formula & system & functional & remark & closest approach of Mo and Al atoms across the interface [angstrom] & closest approach of Mo and O atoms across the interface [angstrom] \\
\hline
coincidence interface of Mo(110) with Al-terminated α-Al2O3(0001) & 11:4 coincidence cell, rotation angle 7.1°, Al$_2$O$_3$ strained by 2.4% and -3.9% & r²SCAN & an idealized interface; the partner is strained, as a thick film wouldn't be & 2.73 & 2.05 \\